When Lu₂GeO₅ (P2₁/c) is calculated with r2SCAN, the conduction-band effective mass is 0.44 m_e.
When Ca2ZnO3 (Immm) is calculated with r2SCAN, the zz component of the Ca electric-field-gradient tensor in its principal axis system is -0.48 ×10²¹ V/m², the asymmetry parameter of the electric field gradient at Ca is 0.51, the Ca NQCC (absolute value) is 0.472 MHz, the highest ν_NQR(Ca) is 0.099 MHz, the zz component of the Zn electric-field-gradient tensor in its principal axis system is 3.86 ×10²¹ V/m² and the asymmetry parameter of the electric field gradient at Zn is 0.49.
When K6Be8O11 (P-1) is calculated with r2SCAN, the ΔH_f is -2.4 eV/atom.
We ran r2SCAN on NiTiZr (P4/nmm) and found that its nearest-neighbour bond length d(Ti–Ni) is 2.44 Å and its nearest-neighbour bond length d(Zr–Ni) is 2.46 Å.
We ran r2SCAN on Pd8GaTe2 (C2/m) and found that its nearest-neighbour bond length d(Pd–Ga) is 2.56 Å and its nearest-neighbour bond length d(Pd–Te) is 2.63 Å.
When the Mössbauer signal from 121Sb nuclei in Sb₂AsSe₂ (C2/m) is calculated with r2SCAN+rVV10, the average Mössbauer isomer shift (IS) referenced to InSb is -4.89 mm/s.
We ran r2SCAN+U on MgMnF6 (P-31c) and found that its number of 3d electrons per manganese atom in filled states is 4.5, its occupied Mn 3d band center relative to the valence band maximum is -3.44 eV, its number of 2p electrons per fluorine atom in filled states is 5.6 and its occupied F 2p band center relative to the valence band maximum is -1.94 eV.
We ran r2SCAN on BiGeF₅ (P1) and found that its second-order elastic constant C11 is 14.4 GPa, its second-order elastic constant C12 is 10.2 GPa, its second-order elastic constant C13 is 8.4 GPa, its second-order elastic constant C22 is 34.0 GPa, its second-order elastic constant C23 is 11.4 GPa and its second-order elastic constant C33 is 38.6 GPa.